Simulation summary

Crystal, Symmetry, System, Functional, Remark, Result, observed
ordered GaP0.75As0.25, "Amm2, No. 38", "neutral gallium-on-phosphorus antisite (site 1 of 2), 32-atom simulation cell", GGA-PBE, "doubtful: the moment doesn't fit the electron count, so bands are partly filled on this k-mesh", total magnetization of the cell 0.569 μ_B; maximum local spin moment 0.079 μ_B, -
SnPtS2Se2, "C2/m, No. 12", "ultrathin sheet, N = 3 layers", HSE06@PBE, -, IP 5.80 eV, -
CaSnPb2, "P4/mmm, No. 123", "calcium-site strontium, doped with 25% strontium", WC, -, electronic density of states near the Fermi level (within about 0.4 eV) 0.431 states/eV per atom, -
ordered In0.5Ga0.5Se, "P4/mmm, No. 123", "neutral vacant indium site, 32-atom supercell, referenced to the pure elements", MACE-MPA-0 (machine-learned potential), -, defect formation energy 0.07 eV, -
Ga5N2P2As, "R3m, No. 160", "gallium-site magnesium (site 4 of 5), doped with 20% magnesium", TPSS, -, electronic density of states near the Fermi level (within about 0.4 eV) 0.147 states/eV per atom, -
NaHg, "Cmcm, No. 63", "sodium-site cadmium (14-fold site), doped with 25% cadmium", r²SCAN, -, electronic density of states near the Fermi level (within about 0.4 eV) 0.380 states/eV per atom, -
TiSnS4, "P2/m, No. 10", "ultrathin sheet, 1 monolayer", PBE+D3(BJ), -, IP 6.33 eV, -
MnFePd3Ni3, P-4m2, -, GGA-PBEsol, -, lattice constant a 3.679 Å; lattice parameter c 7.404 Å, -
2H-molybdenum(IV) selenide, "P63/mmc, No. 194", "neutral selenium interstitial, 24-atom simulation cell", rev-vdW-DF2, doubtful, total magnetization of the cell 0.215 μ_B; maximum local spin moment 0.064 μ_B, -
CdSc2O4, "Fd-3m, No. 227", "neutral scandium-on-cadmium antisite, 28-atom simulation cell", r²SCAN, doubtful, total magnetization of the cell 0.182 μ_B; maximum local spin moment 0.026 μ_B, -
BiSbSeTe2, "R3m, No. 160", "ultrathin sheet, N = 3 layers", PBE+D3(BJ), doubtful, E_vac − E_CBM 4.12 eV, -
Ba2CaMoO6, Fm-3m, -, TASK, doubtful, average electron effective mass 1.03 mₑ, -
GeBi2Te4, -, "tellurium-site iodine (3-fold site) in a sheet, site fraction 1/16", GGA-PBE, -, energy of substitution 0.20 eV, -
wurtzite zinc monoxide(10-10) surface, -, 5.7-Å-thick slab, PBE0@PBE, -, calculated smallest valence-to-conduction band gap at the same k-point 3.722 eV, bulk ZnO (P63mc): band gap = 3.2 eV (300 K)
Sc6FeSb2, P-62m, "Ge substituting for Sb, 1 in 6", GGA-PBEsol, -, energy of substitution 0.35 eV, -
zinc-blende gallium monophosphide, "F-43m, No. 216", -, r²SCAN, doubtful: it includes the strain energy of another functional's geometry, formation energy per atom -0.52 eV per atom, "formation enthalpy = -102.5 kJ/mol, or -0.5312 eV/atom (cubic, 298 K)"